Calculated properties

[RPBE ΔSCF on r²SCAN+rVV10 geometries] bare (111)-oriented copper surface, Cd atom (in CH3Cd; bonded to C, and to 3 Cu of the surface) of reacted CdMe2 (split into CH3Cd (on Cu) and CH3 (on Cu)), coverage 1.14 × 10¹⁴ cm⁻² (remark: not checked against measurements; other products may be lower): core-level Cd 3d5/2 binding-energy shift (relative to Cd bonded to 2 C in gaseous CdMe2, after adding the adsorbate-free surface's work function) = -2.34 eV
[DD-PBE0 on HSE06 geometries] cubic indium(III) phosphide (F-43m, #216), vacancy–P defect pair (V_In–P_In), charge 0, spin 1/2, about Cs symmetry, nucleus: P with 3 In at 2.51 to 2.53 Å, 3.92 Å from the atom with the most spin, mean of 2 alike (remark: a lower, rearranged state exists): net spin on the atom (in its Voronoi cell) = 0.029 electrons
[r²SCAN on HSE06 geometries] wurtzite ZnO (P63mc), Ag on Zn's site next to a vacancy of O, charge 0, spin 1/2, about Cs symmetry, nucleus: Zn with 3 O at 1.93 to 1.94 Å, 2.79 Å from the atom with the most spin (remark: this charge is never the stable one): quadrupole coupling eQVzz/h of ⁶⁷Zn = 38.3 MHz, net spin on the atom (in its Voronoi cell) = 0.110 electrons
[HSE06-D3(BJ)//r²SCAN+rVV10] α-cristobalite SiO2(101) with 4.9 single silanols per nm², etch step (*O)3Si(NH2) + H2O(g) → (*O)2Si(NH2)(OH) + *OH (H2O breaking the Si-O back bond), 1.63 nm² cell (remark: not checked against measurements): adsorption energy before reaction (negative if bound) = -0.73 eV
[DFT (r2SCAN)] diffusion of the interstitial N along the coincidence interface of C54 TiSi2(001) with bcc Ta(110), matched at 6:15 surface cells, rotated by 10.7°, Ta strained by 1.6% and 0.2%, with a the shortest axis and c the longest (remark: this method missed its lab check; an idealized interface; the defect probably lies lower away from the interface): segregation energy from the same defect in bulk TiSi2 (negative if bound) = -3.32 eV
[harmonic transition-state theory on RPBE//rev-vdW-DF2] Cl abstraction by adsorbed Al(CH3CH(CH2)CH3)3 from CuCl* to form Al(CH3CH(CH2)CH3)3Cl* and Cu* over θ phase CuAl2(101) terminated by Al and Cu (remark: only an estimate, as no saddle converged): log10 of the forward rate constant in s⁻¹ (200 °C, per site at unit coverages) = 5.5, log10 of the forward rate constant in s⁻¹ (300 °C, per site at unit coverages) = 6.6, log10 of the forward rate constant in s⁻¹ (400 °C, per site at unit coverages) = 7.4, log10 of the backward rate constant in s⁻¹ (300 °C, per site at unit coverages) = 5.5
[harmonic transition-state theory on rev-vdW-DF2] AlH(CH3)2* → Al(CH3)2* + H* on F-precovered Al/Ir-terminated IrAl(110) (9.8 F/nm²), surface cell area 1.02 nm² (remark: this method missed its lab check on clean surfaces' barriers; the layer has a lower arrangement that the search missed; the saddle has no imaginary mode on a rigid slab; the surface itself rearranges; the layer rearranges into a higher form than its reference, and a lower one may exist; the search may have missed a lower arrangement of the layer; may include a further rebuilding of the surface): log10 of the reaction probability per collision from the gas (300 °C, if the layer doesn't block it) = 0.0
[DFT (r2SCAN)] cubic trimolybdenum silicide (Pm-3n, #223), Ca atom occupying a Mo lattice site, rich limits from the elemental reference phases or the onset of spontaneous vacancy formation, neglecting secondary compound phases (remark: not checked against measurements): solution energy (Mo-rich, Ca from bulk Ca) = 2.90 eV, solution energy (Si-rich, Ca from bulk Ca) = 2.46 eV
[DFT (r2SCAN)] amorphous indium gallium oxide with an atomic In:Ga ratio of 1:5, O atom (bonded to 1 In and 2 Ga; 2.67 Å from the defect) at an O vacancy holding one H (charge +1; as H on metal; the missing O was bonded to 3 Ga; nearest metals Ga at 1.8 Å, Ga at 1.9 Å, Ga at 2.2 Å, Ga at 3.6 Å and Ga at 3.8 Å) (remark: not checked against measurements; a learned potential made the glass; without the cell's charged background, about 0.2 eV higher per unit of positive charge; with the core hole its sign may differ): initial-state O 1s binding-energy shift (relative to its element's mean in the defect-free film) = -0.64 eV, initial-state O 1s binding-energy shift (relative to the same atom without the defect) = -0.02 eV
[r²SCAN-D4/SMD//B3LYP-D4] wet-etch step in which HF and H3O⁺ in water jointly break the Ga-N bond of the GaN cluster model Ga(OH)2(H2O)-NHGa(OH)2(H2O), microsolvated by 3 additional H2O, c(preassociated etchant) = 1 mol/L, entering ligand first adds to the metal center (remark: this method missed its lab check; no saddle was found, so a constrained structure stands in for it; includes the metal's uptake of water; the metal may hold too few waters; forms with a further bridge, which can be much lower, were left out): Gibbs energy of the second transition state relative to the separated reactants (Ga-N breaks, 25 °C) = -1.5 kJ/mol
[harmonic transition-state theory on RPBE//rev-vdW-DF2] reaction Ir(EtCp)(cod)* → Ir(EtCp)* + cod* on Ir(211) precovered with 7.7 CO per nm², 1.82 nm² cell, cod: 1,5-cyclooctadiene (remark: the path may rise further; only an estimate, as no saddle converged; may be too fast, as any rise to the separated fragments isn't counted): log10 of the reaction probability per collision from the gas (300 °C, if the layer doesn't block it) = -53.5
[rev-vdW-DF2] the reaction Al(N(CH3)2)3* → Al(N(CH3)2)2* + N(CH3)2* on Al/Ni-terminated NiAl(110) precovered with 2.4 acac per nm², 1.64 nm² cell, acac: acetylacetonate: Al-N distance in the transition state (breaking bond) = 3.14 Å, magnitude of the transition state's imaginary frequency (rigid slab) = 71 cm-1, net Bader charge on the adsorbate in the transition state = -0.45 e, zero-point correction to the forward barrier = -0.05 eV
[HSE06 at r²SCAN's lattice] wurtzite aluminum nitride (P63mc, #186), N–N defect pair (N_i–N_i), charge 0, C1 symmetry, local vibrational mode: the 2nd highest of 3, mainly a stretch of N-N: harmonic wavenumber = 1250 cm-1
[a mean-field microkinetic model on r²SCAN+rVV10//rev-vdW-DF2 (worse than guessing on published processes)] Rh-on-Rh(111) thermal ALD, MeCpRh(CHD) pulse then N2O pulse, doses: 10 Pa for 2 s then 100 Pa for 10 s, with 5 s purges, chd: 1,3-cyclohexadiene (remark: this model missed its lab check; the model has no sink for the precursor's carbon, so any that stays limits growth; the slab's lower magnetic state isn't used; self-limited growth, with solid C favoured): net Rh growth per cycle (300 °C) = 2.6 atoms/nm²
[r²SCAN+rVV10] orthorhombic phosphorus (Cmce, #64), brittle cleavage parallel to the (010) crystallographic plane, black phosphorus type (Cmce), cell edges a < c < b (remark: this method missed its lab check; leaves out plastic flow and lattice trapping): Griffith mode-I fracture toughness (lowest over the crack front's directions) = 0.096 MPa m^0.5, Griffith mode-I fracture toughness (highest over the crack front's directions) = 0.146 MPa m^0.5
[r²SCAN ΔSCF on r²SCAN+rVV10 geometries] hydroxylated (0001) surface of α-Al2O3 with a bridging OH density of 15.3 nm⁻², N atom (in a molecule with no bond to the surface; bonded to 2 C and Mo; one of 2 alike) of intact adsorbed Mo(NtBu)2(NMe2)2, coverage 0.73 × 10¹⁴ cm⁻² (remark: not checked against measurements): core-level N 1s binding-energy shift (relative to N bonded to 2 C and Mo in gaseous Mo(NtBu)2(NMe2)2) = -0.66 eV, initial-state part of the N 1s shift (relative to N bonded to 2 C and Mo in gaseous Mo(NtBu)2(NMe2)2) = 0.05 eV, final-state (screening) part of the N 1s shift (relative to N bonded to 2 C and Mo in gaseous Mo(NtBu)2(NMe2)2) = -0.71 eV
[PBEsol on HSE06 geometries] h-BN (P63/mmc), Be on B's site next to C on N's site, at the measured lattice, charge 0, spin 1, about C2v symmetry, nucleus: B with 2 N at 1.42 to 1.44 Å and 1 C at 1.50 Å, 1.5 Å from the atom with the most spin, mean of 2 alike (remark: the ground state is unsure): isotropic ¹¹B hyperfine coupling a = -6.97 MHz, axial ¹¹B hyperfine coupling b (A∥ = a + 2b) = 3.15 MHz, quadrupole coupling eQVzz/h of ¹¹B = 3.56 MHz, net spin on the atom (in its Voronoi cell) = 0.056 electrons
[TASK on r²SCAN geometries] Zn2SnO4 (P4122):Sb_Zn 6.25%, 1.5×10²¹ cm⁻³, ordered neutral dopants, site CN = 4 (O neighbors), undoped-host lattice (r2SCAN), site sym. 2, w/o SOC (remark: not checked against measurements): Fermi level above the conduction band edge (undoped host with as many electrons in jellium) = 1.301 eV
[hybrid DFT (HSE06)] HfO2 (Pca21), F on O's site next to La on Hf's site, charge +1, spin 1/2, on the O site with 3 Hf at a mean 2.10 Å, about C1 symmetry, nucleus: O with 1 O at 2.07 Å, 2 Hf at 2.09 to 2.10 Å and 1 La at 2.31 Å, with the most spin (remark: a lower, rearranged state exists; the electron may be partly the host's own): isotropic ¹⁷O hyperfine coupling a = -60.3 MHz, axial ¹⁷O hyperfine coupling b (A∥ = a + 2b) = -85.8 MHz, quadrupole coupling eQVzz/h of ¹⁷O = -8.88 MHz, field-gradient asymmetry η = 0.40, net spin on the atom (in its Voronoi cell) = 0.518 electrons, net s spin on the atom (in its PAW sphere) = 0.011 electrons
[CCSD(T)//ωB97X-D3(BJ)] gas-phase insertion pathway from SiBr4 + SiF2 to SiBr3SiBrF2 (remark: the same calculation in ωB97M-V missed its lab check on activation energies; its basis overbinds saddles with such heavy atoms, so the barrier is probably too low): activation enthalpy at 298 K (from separated reactants, singlet path) = 66.1 kJ/mol
[RPBE on r²SCAN geometries] NbSi2 (P6222), In on Nb's site, rich limits set by the pure elements or spontaneous vacancies, ignoring other compounds (remark: not checked against measurements): solution energy (Nb-rich, In from bulk In) = 4.66 eV, solution energy (Si-rich, In from bulk In) = 3.09 eV
[r²SCAN-D4/SMD//B3LYP-D4] breaking of the In-N bond in a cluster model of InN, In(OH)2(H2O)-NHIn(OH)2(H2O), on reaction with HCl in the aqueous phase, microsolvated by 3 additional H2O, c(preassociated etchant) = 1 mol/L, entering ligand first adds to the metal center (remark: this method missed its lab check; includes the metal's uptake of water; the metal may hold too few waters; forms with a further bridge, which can be much lower, were left out): Gibbs energy of the reactant complex relative to the separated reactants (25 °C) = -95.0 kJ/mol, Gibbs energy of the first transition state relative to the separated reactants (In-Cl forms, 25 °C) = -74.7 kJ/mol, Gibbs energy of the intermediate relative to the separated reactants (with the bond whole and a new group other than water on the metal, 25 °C) = -113.4 kJ/mol, Gibbs energy of the second transition state relative to the separated reactants (In-N breaks and H transfer, 25 °C) = -58.6 kJ/mol, Gibbs energy of the product complex relative to the separated reactants (25 °C) = -131.4 kJ/mol
[B3LYP-D4/C-PCM] the aqueous cleavage of the Si-O bond of Si(OH)3-OAl(OH)2(H2O) (a cluster model of a silicate of Al) by HF, 3 further explicit waters, etchant at 1 mol/L, associative path (remark: this method missed its lab check; the metal has fewer neighbors than in many solids, so may react far more easily than its film; the metal may hold too few waters; forms with a further bridge, which can be much lower, were left out): Gibbs energy rise at 25 °C (between the two points that set ωB97M-V's barrier) = 64.3 kJ/mol
[hybrid DFT (HSE06)] 4H-silicon carbide (P63mc, #186), S–C defect pair (S_C–C_Si), most stable configuration of each charge state (remark: not checked against measurements): transition level above the valence band top at a hydrostatic volume change of -1.5% (+1/0) = 2.299 eV, transition level above the valence band top at a hydrostatic volume change of +1.5% (+1/0) = 2.309 eV, transition level above the valence band top at -2% biaxial strain in the (001) plane (+1/0) = 2.209 eV, transition level above the valence band top at +2% biaxial strain in the (001) plane (+1/0) = 2.204 eV, transition level above the valence band top at -1% strain under uniaxial stress along [100] in the most favourable orientation (+1/0) = 2.225 eV, transition level above the valence band top at +1% strain under uniaxial stress along [100] in the most favourable orientation (+1/0) = 2.262 eV
[rev-vdW-DF2] HCO(ads) on Ti5Si3(0001) with Si/Ti termination (remark: the program warned about an electronic state): shortest bond from adsorbate C to surface Si = 1.95 Å, shortest bond from adsorbate C to surface Ti = 2.20 Å, shortest bond from adsorbate O to surface Ti = 2.02 Å, C-H bond length within the adsorbate = 1.10 Å, C-O bond length within the adsorbate = 1.42 Å
[r²SCAN+rVV10//rev-vdW-DF2] reaction N2H4* → 2 NH2* on Ru(0001) precovered with 1.3 dmpd per nm², 1.59 nm² cell, dmpd: 2,4-dimethylpentadienyl (remark: the same calculation in rev-vdW-DF2 missed its lab check on clean surfaces' barriers; the clean surface's cell may differ in width): energy of the transition state less that on the clean surface, both relative to the gas = 0.31 eV
[optB88-vdW on rev-vdW-DF2 geometries] bare (0001)-oriented cobalt surface, ordered monolayer of the phosphonic acid C7H9O3P (R-PO(OH)2 → RPO3H* + ½ H2, R = benzyl), areal density 3.81 nm⁻², 2-molecule supercell (remark: not checked against measurements): reaction energy per molecule (from the uncoated surface and the gas, negative if favourable) = -2.39 eV
[hybrid DFT (HSE06)] zincblende aluminum arsenide, vacancy–Te defect pair (V_Al–Te_As), most stable configuration of each charge state (remark: the spin is unsure; not checked against measurements): change in formation energy at a hydrostatic volume change of -1.5% (charge 0) = 6 meV, change in formation energy at a hydrostatic volume change of +1.5% (charge 0) = -24 meV, change in formation energy at +2% biaxial strain in the (001) plane in the most favourable orientation (charge 0) = -105 meV, change in formation energy at -1% strain under uniaxial stress along [110] in the most favourable orientation (charge 0) = -16 meV, change in formation energy at +1% strain under uniaxial stress along [110] in the most favourable orientation (charge 0) = -36 meV
[hybrid DFT (HSE06)] an N dangling bond (backed by three Ga) with added F near the interface of Si3N4 on the polar faces of GaN, 1.0 Å into the GaN from interface 2, the N face, (000-1), of GaN against Si3N4 (remark: one site in one model; the site was built around H, so may be tight; a lower structure may be missing; a nearby site is lower; a lower state of another sort isn't counted; not checked against measurements): binding energy (positive if bound) relative to interstitial F 4.9 Å into the GaN (Fermi level at the VBM of GaN) = 1.83 eV
[DFT (r2SCAN)] cubic ruthenium monosilicide (Pm-3m, #221), Mn dissolved, rich limits from the elemental reference phases or the onset of spontaneous vacancy formation, neglecting secondary compound phases (remark: this method missed its lab check; this route is in doubt): equilibrium activation energy of diffusion by Ru vacancies, from its most stable site (Ru-rich) = 4.93 eV, equilibrium activation energy of diffusion by Ru vacancies, from its most stable site (Si-rich) = 4.64 eV
[ωB97X-D3(BJ)] gaseous AlCl2(iPr-amd)⁻, doublet, anion of: dichloro(N,N'-diisopropylacetamidinato)aluminium (remark: the ion is at best metastable): Hirshfeld spin population on the N,N'-diisopropylacetamidinato ligand = 0.94
[HISS] β-silicon nitride (P63/m, #176), vacancy–Ti defect pair (V_N–Ti_Si), 3-fold Si-coordinated N site, mean distance 1.74 Å, total magnetic moment 0 μB for q = -1 and 1 μB for q = -2, metastable configuration for q = -1 (remark: such values missed their lab check): vertical emission energy if radiative (electron capture at charge -1) = 1.88 eV, vertical photoionization energy (electron release from charge -2) = 3.14 eV, vertical emission energy if radiative (hole capture at charge -2) = 3.48 eV, vertical photoionization energy (hole release from charge -1) = 4.75 eV